rhombohedral Cs2Rb2HgSb2 [No. 166] by r²SCAN (remark: without LO-TO splitting) => top optical phonon 187 cm-1
rhombohedral TlUF6 [No. 148] by HISS (remark: doubtful; without LO-TO splitting) => top optical phonon 626 cm-1